At the r2SCAN meta-GGA level, cleavage along a (0001) plane doped with Cr at Ru sites in hexagonal Ru (space group P6_3/mmc) (1 Cr per 4 primitive in-plane unit cells (planar density 3.95 × 10¹⁴ cm⁻²), electrically neutral cell, fracture plane between layers 2.13 Å apart, Cr inside the crystal before fracture) (remark: r2SCAN probably overstates the clean faces' magnetism; estimated from the stress that remains) shows an elongation along the sheet normal of -0.02 angstrom.